First-principles data

The (11$\bar{2}$0) face of Ru$_{5}$Rh in P$\bar{6}$m2 (8.1 Å slab) was studied in r2SCAN, where its electronic density of states near the Fermi level (within about 0.2 eV) equals 1.395 states/eV per atom.